LAK on r2SCAN geometries run on monoclinic β polymorph of Ga2O3 (C2/m) with Ga-site W doping (site fraction 8.33%, dopant density 3.2×10²¹/cm³), periodic array of neutral dopants, site beside 6 O, at the undoped r2SCAN lattice, site symmetry m, no spin-orbit coupling (remark: not checked against measurements) finished: calculated mean energy of the second-lowest majority-spin impurity band in the gap (above the valence band edge) = 3.49 eV, calculated bottom of the second-lowest majority-spin impurity band in the gap (above the valence band edge) = 3.40 eV, calculated top of the second-lowest majority-spin impurity band in the gap (above the valence band edge) = 3.57 eV, filling of the second-lowest majority-spin impurity band in the gap = 100 %, share on W of the second-lowest majority-spin impurity band in the gap = 78 %, share on W's neighbors of the second-lowest majority-spin impurity band in the gap = 13 %
ωB97X-D3(BJ) run on the product complex of the gas-phase ligand exchange Ni(tmeda)Cl2 + AlI3 → Ni(tmeda)ClI + AlClI2, triplet; tmeda: tetramethylethylenediamine finished: Al-Cl distance (bond that the reaction forms) = 2.18 Å, Al-Cl Mayer bond order (bond that the reaction forms) = 0.87
harmonic transition-state theory on r2SCAN+rVV10//rev-vdW-DF2 run on reaction Rh(CH2CHCH2)3* + H* → Rh(CH2CHCH2)2* + CH3CHCH2* on Rh(111) precovered with 5.1 H per nm², 1.57 nm² cell (remark: the same calculation in rev-vdW-DF2 missed its lab check on clean surfaces' barriers; a lower path, on which other bonds change too, may exist; the path may rise further; only an estimate, as no saddle converged; the slab's lower magnetic state isn't used; may be too fast, as any rise to the separated fragments isn't counted) finished: log10 of the forward rate constant in s⁻¹ (200 °C, per site at unit coverages) = 5.5, log10 of the forward rate constant in s⁻¹ (300 °C, per site at unit coverages) = 6.6, log10 of the forward rate constant in s⁻¹ (400 °C, per site at unit coverages) = 7.4
RPBE ΔSCF on r2SCAN+rVV10 geometries run on bare Ir(111) slab, surface Ir atom (bonded to 9 Ir, and to Cl and W of the adsorbate; 0.1 Å above the adsorbate-free surface's top heavy atom) beside intact adsorbed WOCl4, coverage 0.98 per nm² (remark: its lab check passed, but had no case like this; partly dissociated, with a bond stretched by over 18%; at best metastable, as a reacted form is lower) finished: core-level Ir 4f7/2 binding energy (from the Fermi level, calibrated to one measured line) = 60.58 eV, core-level Ir 4f7/2 binding-energy shift (relative to the substrate's own line) = -0.22 eV
harmonic transition-state theory on rev-vdW-DF2 run on surface reaction Al(C2H5)3I* → Al(C2H5)3* + I* over θ-CuAl2(101) (Al/Cu termination) (remark: this method missed its lab check on barriers; only an estimate, as no saddle converged) finished: log10 of the forward rate constant in s⁻¹ (200 °C) = 10.8, log10 of the forward rate constant in s⁻¹ (300 °C) = 11.1, log10 of the forward rate constant in s⁻¹ (400 °C) = 11.4, log10 of the backward rate constant in s⁻¹ (300 °C, per site at unit coverages) = 7.7
DFT (r2SCAN) run on a-InGaZnO (In:Ga:Zn = 2:1:2), O atom (bonded to 1 In and 3 Zn; 3.63 Å from the defect) at interstitial H (charge +1; as a hydroxyl; nearest metals Zn at 2.5 Å, In at 2.6 Å, In at 2.7 Å, Zn at 2.9 Å and In at 3.1 Å) (remark: such values missed their lab check; a learned potential made the glass) finished: quadrupole coupling C_Q of ¹⁷O = -3.58 MHz, field-gradient asymmetry η = 0.55
DFT (r2SCAN) run on Ni on Si's site near the interface of pseudomorphic Si0.75Ge0.25 on Si(001), 2.1 Å into the Si0.75Ge0.25 from interface 1, at a site bonded to 4 Si (remark: one site in one model) finished: effective correlation energy U (charge 0) = 0.43 eV, effective correlation energy U (charge -1) = 0.37 eV
DFT (r2SCAN) run on a-InGaZnO (In:Ga:Zn = 2:1:3), In atom (bonded to 6 O; 3.51 Å from the defect) at an O vacancy (charge 0; the missing O was bonded to 2 In and 2 Zn; nearest metals Zn at 1.4 Å, In at 1.8 Å, Zn at 1.9 Å, In at 2.5 Å and In at 3.5 Å) (remark: not checked against measurements; a learned potential made the glass; with the core hole its sign may differ) finished: initial-state In 1s binding-energy shift (relative to its element's mean in the defect-free film) = -0.38 eV, initial-state In 1s binding-energy shift (relative to the same atom without the defect) = -0.20 eV
LAK on r2SCAN geometries run on F-43m InP host with carbon incorporated at 1.56% of the indium lattice positions (3.1×10²⁰ cm⁻³), periodic array of neutral dopants, at the undoped r2SCAN+rVV10 lattice, site symmetry 3m, no spin-orbit coupling (remark: not checked against measurements; another form is close in energy, and other methods may prefer it) finished: magnetic moment per dopant = 1 μB, magnetic moment on C = 0.35 μB, magnetic moment on C's neighbors = 0.00 μB
r2SCAN with HSE06 band edges run on ScAl7N8 (Cm), interstitial Mo, an ordered alloy, in the growth that favours it most, with chemical potentials relative to the elements of 0 eV for Mo (remark: a lower state may be missing; not converged with the cell's size; not checked against measurements) finished: formation energy with Fermi level at valence band top (charge -2) = 19.19 eV
r2SCAN ΔSCF run on zinc-blende GaSb (F-43m, No. 216), H interstitial (H_i), charge +1, atom: Sb with 1 H at 1.76 Å and 3 Ga at 2.67 Å, 1.8 Å from the defect (remark: such values missed their lab check, which had only other elements; one k-point can split like atoms by about 0.3 eV; less sure, as charge may have moved towards the hole) finished: core-level Sb 3d binding-energy shift (relative to the perfect crystal) = 0.80 eV, final-state (screening) part of the Sb 3d shift (relative to the perfect crystal) = 0.03 eV
HSE06 on r2SCAN+rVV10 geometries run on Y dopant on the Hf site at the 180° (010) domain wall in orthorhombic Pca2_1 Hf0.5Zr0.5O2, with the tetragonal pattern kept and the polar layers in register, cations ordered in planes that alternate along c, at -1% biaxial strain across the polar axis, charge -1, defect at (0, 0, 0) of the non-polar parent's cell, one defect per 53 Å² of wall, wall moving with oxygen staying in its cation tetrahedron (remark: not checked against measurements) finished: barrier for the same area of wall without the defect = 0.094 eV
hybrid DFT (HSE06) run on diamond-cubic Ge, C–Sb complex (CGe–SbGe), at the measured lattice, charge +1, C3v symmetry finished: mean distance from C to 3 Ge neighbours (for the defect's C, 64-site cell, one k-point) = 2.097 Å
r2SCAN+rVV10 on rev-vdW-DF2 geometries run on bare tetragonal SrTiO3(001), SrO-ended, ordered monolayer of the thiol C4H10S (R-SH → RS* + H*, R = butyl, H* on a surface anion) (remark: not checked against measurements; a small difference, which magnifies errors; at one density or more, protons moved, so the layer isn't quite the equation's product) finished: reaction energy per added molecule (on going from 3.30 to 4.95 per nm², negative if favourable) = -1.1 eV
DFT (r2SCAN) run on interstitial Be in organosilicate glass (SiCOH) with a CH3/Si ratio of 2/3, charge +2, mean over cells' lowest sites (remark: the glass is a bond-switching model) finished: Bader charge of Be = 1.78 e, net spin moment = 0.0 μB
PBEsol on HSE06 geometries run on ZrSiO4 (I41/amd), Al on Si's site next to a vacancy of O, charge +2, spin 1/2, about C1 symmetry finished: net spin on all the Al atoms = 0.00 electrons, net spin on all the O atoms = 1.02 electrons, net spin on all the Si atoms = 0.00 electrons, net spin on all the Zr atoms = -0.02 electrons
HISS run on interstitial O near the interface of HfSiO4 on Si(001), 0.8 Å into the Si from interface 2, the lower (001) face of Si against HfSiO4, bonded to 2 Si at charge 0, bonded to 1 Hf + 1 Si at charge -2, Fermi level at the VBM of Si, against O2 molecules (remark: one site in one model; includes a wider rearrangement of the stack; the defect moves or rebonds away from this site; its depth differs with its charge; not checked against measurements) finished: formation energy (charge -2) = -0.82 eV
r2SCAN + transition-state theory run on H interstitial in amorphous InGaZnO4, 168-atom sample no. 6 (remark: a learned potential made the glass; the activation energy is too high, to judge by measurements) finished: activation energy of the defect's diffusivity (charge +1, 100 to 400 °C) = 1.22 eV, log10 of the diffusivity's Arrhenius prefactor in cm²/s (charge +1, 100 to 400 °C) = -1.9
RPBE run on CdTe (F-43m), in hydrostatic tension (remark: past the first instability in r2SCAN) finished: hydrostatic tensile stress (at 12% mean linear strain) = 4.50 GPa, hydrostatic tensile stress (at 14% mean linear strain) = 4.55 GPa, hydrostatic tensile stress (at 16% mean linear strain) = 4.52 GPa, hydrostatic tensile stress (at 18% mean linear strain) = 4.41 GPa
harmonic transition-state theory on RPBE//rev-vdW-DF2 run on Si3H8* dissociation to SiH3SiH2SiH2* + H* on the (111) face of Si-terminated NiSi2 carrying 7.8 CO per nm², 1.15 nm² cell (remark: the surface itself rearranges; the layer rearranges into a lower form than its reference; an adsorbed state may be short-lived; the layer has a lower arrangement that the search missed; counts from the reactant's rearranged layer; the top may be too high, as its layer is in a higher form than the reactant's; the layer is metastable; the reactant is unbound in this method, so this means little) finished: log10 of the forward rate constant in s⁻¹ (200 °C) = -1.4, log10 of the forward rate constant in s⁻¹ (300 °C) = 0.8, log10 of the forward rate constant in s⁻¹ (400 °C) = 2.4
r2SCAN+rVV10 run on adsorbate-free β-Si3N4(10-10), O atom (in C5H7O2; bonded to C, and to Si of the surface; one of 2 alike) of reacted acetylacetone (enol) (split into C5H7O2 (on Si) and H (on N)), coverage 0.76 per nm² (remark: other products may be lower) finished: bond length O-C = 1.31 Å, bond length O-Si (to the surface) = 1.71 Å, height above the adsorbate-free surface's top heavy atom = 2.0 Å
DFT (r2SCAN) run on amorphous In-Ga-Zn oxide (In:Ga:Zn = 1:4:1), O atom (bonded to 2 In and 2 Ga; to 1 In and 2 Ga without the defect; 3.41 Å from the defect) at an O vacancy holding one H (charge -1; as H on metal; the missing O was bonded to 1 In, 2 Ga and 1 Zn; nearest metals Zn at 2.1 Å, In at 2.2 Å, Ga at 2.2 Å, Ga at 2.8 Å and Zn at 3.1 Å) (remark: such values missed their lab check; a learned potential made the glass; it may ionize in a larger cell; metals trap two of the electrons, and in HSE06 such forms are almost never as stable as charge +1) finished: quadrupole coupling C_Q of ¹⁷O = 3.70 MHz, field-gradient asymmetry η = 0.52
TASK on r2SCAN geometries run on F-43m AlSb with [Si_Sb] = 1.1×10²¹ cm⁻³ (6.25% of Sb sites), periodic array of neutral dopants, at the undoped r2SCAN+rVV10 lattice, no spin-orbit coupling (remark: not checked against measurements) finished: energy of the conduction valley at L relative to the band edge (undoped host) = 0.373 eV, change on doping in the energy of the conduction valley at L relative to the band edge = 0.006 eV, energy of the conduction valley at Γ relative to the band edge (undoped host) = 0.956 eV, change on doping in the energy of the conduction valley at Γ relative to the band edge = 0.008 eV
LC-ωPBE-D3(BJ)/SMD//B3LYP-D4 run on aqueous Ga-N scission with HF as the etching species (GaCl2(H2O)-NHGa(OH)2(H2O) cluster for GaN), 3 further explicit waters, etchant at 1 mol/L, a path on which the metal first binds the new group (remark: this method missed its lab check; the change with temperature is unreliable; the metal has fewer neighbors than in many solids, so may react far more easily than its film; the metal may hold too few waters; ωB97M-V's barriers on metals are below measured ones; forms with a further bridge, which can be much lower, were left out) finished: log10 of the Eyring rate per bond in s⁻¹ (80 °C, 1 mol/L of etchant) = 3.0
G0W0 from r2SCAN + r2SCAN relaxation energies run on Al7BN8 (Cm, No. 8), Re at the Al position (ReAl), an ordered alloy, on the 4b site with 4 N neighbours at a mean 1.90 Å (remark: spin-orbit coupling matters here, and is left out; less sure for a partly filled d or f shell; the host's gap may be too narrow; not converged with the cell's size; not checked against measurements) finished: transition level above valence band (+1/0) = 3.46 eV
RPBE ΔSCF on r2SCAN+rVV10 geometries run on bare Ta(110), F atom (bonded to 2 Ta of the surface) of reacted NF3 (split into N (on Ta) and 3 × F (on Ta)), coverage 0.81 per nm² (remark: not checked against measurements; other products may be lower) finished: core-level F 1s binding-energy shift (relative to F bonded to N in gaseous NF3, after adding the adsorbate-free surface's work function) = -5.21 eV
RPBE//r2SCAN+rVV10 run on Si(111) surface with each topmost Si atom bonded to one H atom, etch step (*Si)3Si• + XeF2(g) → (*Si)3SiF + XeF(g) (the dangling bond taking F from XeF2), 1.15 nm² cell (remark: not checked against measurements; other bonds change too) finished: reaction energy (from the separated reactants to the separated products) = -2.97 eV, desorption energy of the gaseous product = 2.20 eV
B3LYP-D4/C-PCM with no outer waters run on aqueous [RuO(C2O4)(H2O)3], octahedral, triplet, ligand bound by 2 carboxyl O; ligand, in any protonation state: oxalate finished: bond length from Ru to the ligand's carboxyl O = 2.020 Å, bond length from Ru to oxo = 1.745 Å, shortest bond length from Ru to water = 2.117 Å, longest bond length from Ru to water = 2.224 Å
r2SCAN+rVV10 run on single Y adatom on 1L-WS2 (remark: this method missed its lab check on metal adatoms) finished: adsorption energy from the free atom (negative if bound) = -1.966 eV
HSE06-D3(BJ) on r2SCAN+rVV10 geometries run on one H2 molecule on free-standing monolayer 1H-MoSe2 with a vacancy of one Mo and three of its Se neighbours (cut from the upper face), dissociated and chemisorbed (remark: the defect has reconstructed, with an atom moved to another site; one such state, which may not be the lowest) finished: calculated gap between the filled and empty levels at Γ (in a periodic sheet of 77 atoms) = 0.79 eV
transition-state theory on r2SCAN+rVV10 run on ZnF2(110), ligand transfer F* + B(CH3)3 → CH3* + BF(CH3)2, which hands CH3 to a top Zn atom (originally bonded to 5 F), 1.65 nm² cell (remark: this method missed its lab check on barriers; the products lie above the transition state) finished: log10 of the rate constant of crossing the barrier in s⁻¹ (from the adsorbed state, 150 °C) = 0.2, log10 of the rate constant of crossing the barrier in s⁻¹ (from the adsorbed state, 250 °C) = 2.5, log10 of the rate constant of crossing the barrier in s⁻¹ (from the adsorbed state, 350 °C) = 4.1
RPBE on r2SCAN geometries run on Bi on Ta's site in amorphous TaC, mean over sites (remark: not checked against measurements; a learned potential made the glass; some hops don't start from their lowest state; some hops differ from the host atom's; sites were chosen for an easy hop of the host's atom) finished: binding energy to a neighbouring Ta vacancy (positive if they attract) = 0.91 eV